Computed values

## W2MoSi6 (C222), (001) surface plane, 13.2 Å film
PBE results
work function: 4.24 eV

## MoCoSi (F-43m), (110) surface, 7.8 Å film
PBE results
surface energy: 1.84 J/m²

## 2H-silicon carbide, (10-10) surface plane, 5.3 Å film, hydrogen-capped
PBE+D3 results
electron affinity: 1.66 eV

## Cu2GaAlO4 (P-3m1), (10-10) surface, 10.1 Å film
PBEsol results
mean distance to the nearest neighbour: 1.862 Å
distance between the film's outermost nuclei: 9.464 Å
shortest distance between two atoms: 1.826 Å

## alpha-cristobalite GeO2 (P41212), neutral H interstitial, 24-atom cell
PBE results
largest shift of a host atom: 0.354 Å

## HfTiN (Cmmm)
WC results
density of states within about 0.4 eV of the Fermi level: 0.488 states/eV per atom

## PtIn2 (Fm-3m), Mg replacing In (Mg_{In}), 6.25% Mg
PBEsol results
lattice constant a: 6.353 Å
mean distance from the doped site to its 4 nearest neighbours: 2.760 Å
change in volume per atom: -0.338 %

## Y2Sc2InN5 (I4/mmm), (110) surface plane, 4.7 Å film
PBE results
mean distance to the nearest neighbour: 2.213 Å
distance between the film's outermost nuclei: 2.440 Å
shortest distance between two atoms: 2.089 Å

## ordered NbAs0.5P0.5 (Imm2), (010) surface plane, 6.8 Å film
r²SCAN results
remark: doubtful: it includes the strain energy of another functional's geometry
surface energy: 2.54 J/m²

## ordered Cd0.5Zn0.5Te (R3m)
LDA results
lattice constant a: 4.395 Å
lattice constant c: 21.49 Å
density: 6.001 g/cm³
mean distance to the nearest neighbour: 2.644 Å
mean distance from Te to its 4 nearest neighbours: 2.692 Å

## SnCdSeTe (R3m), (11-20) surface plane, 8.7 Å film
PBE results
surface energy: 0.15 J/m²

## Ag2Ti3TeP6O24 (R3)
PBEsol results
volume: 13.2 Å³ per atom